Calculated properties

Within r²SCAN, O interstitial in amorphous In-Zn-O (In:Zn = 5:1) (at a site where it rests at charge 0 as a peroxide ion, with O bonded to In at 2.19 Å, In at 2.26 Å, In at 2.37 Å, and O bonded to In at 2.18 Å, Zn at 2.20 Å, In at 2.23 Å) (remark: a learned potential made the glass; not checked against measurements, and a related check on crystals missed; one site in one model) is found to have a (0/2−) defect level above the top of the valence band of 0.45 eV.
Within DD-r2SCAN, an Ir atom occupying a Si lattice site in quartz (silicon dioxide) (P3_221) (ground-state structure at each charge state q) (remark: not checked against measurements) is found to have a (1+/0) defect level above the top of the valence band of 3.43 eV, a ∂(ε(+1/0) − E_VBM)/∂P of 234 meV/GPa and a d(EC − ET)/dp, +1/0 level of -105 meV/GPa.
substitutional Mo on the Se site in freestanding 2H-MoSe2 monolayer was studied in r2SCAN+rVV10 (remark: such values missed their lab check), where its (1+/0) defect level above the top of the valence band equals 0.31 eV, its donor ionization energy (1+/0) equals 1.26 eV, its ε(+1/0) − E_vac equals -5.27 eV, its acceptor ionization energy (0/1−) equals 1.22 eV, its (0/1−) defect level below the bottom of the conduction band equals 0.35 eV and its ε(0/-1) − E_vac equals -4.36 eV.
A Ca atom occupying a Si lattice site in 4H-silicon carbide (at a cubic (k) Si lattice site, total spin moment 1 μB in the -1 charge state and 0 μB in the -2 charge state) was studied in HSE, where its (1−/2−) defect level above the top of the valence band equals 1.55 eV and its (1−/2−) defect level below the bottom of the conduction band equals 1.59 eV.
Experiment gives Si (Fd-3m) a defect level below the conduction band of 306.7 meV (for Se, double donor, neutral centre (0/+), isolated, ground state 1s(A1)) and a defect level below the conduction band of 0.59 eV (for Se, double donor, singly ionized state, isolated substitutional). A substitutional Se atom in diamond cubic silicon (net magnetization 0 μB (q = +2), 1 μB (q = +1)) was studied in r²SCAN (remark: this method missed its lab check), where its (2+/1+) defect level above the top of the valence band equals 0.21 eV and its (2+/1+) defect level below the bottom of the conduction band equals 0.56 eV.
Interstitial F in CaF2 (Fm-3m) (in its lowest form at each charge) was studied in DD-r2SCAN (remark: not checked against measurements), where its acceptor ionization energy (0/1−) equals 4.17 eV, its ∂(ε(0/-1) − E_VBM)/∂P equals 13 meV/GPa and its d(EC − ET)/dp, 0/-1 level equals 58 meV/GPa.
a lone Cl adatom on free-standing phosphorene-like (puckered) monolayer SnSe was studied in rev-vdW-DF2 (remark: a carrier spreads over the cell; one charge is never the lowest in HSE06 (negative U); its spin or shape changed in this method; such values missed their lab check), where its (1+/0) defect level above the top of the valence band equals -0.09 eV, its donor ionization energy (1+/0) equals 1.10 eV, its ε(+1/0) − E_vac equals -4.62 eV, its acceptor ionization energy (0/1−) equals 0.23 eV, its (0/1−) defect level below the bottom of the conduction band equals 0.78 eV and its ε(0/-1) − E_vac equals -4.31 eV.
A Pd atom occupying a Hf lattice site in monoclinic hafnia (total magnetic moment 1 μB for q = -1 and 0 μB for q = -2, metastable configuration at q = -2) was studied in DD-r2SCAN (remark: a lower electronic state was found), where its (1−/2−) defect level above the top of the valence band equals 3.82 eV and its (1−/2−) defect level below the bottom of the conduction band equals 2.76 eV.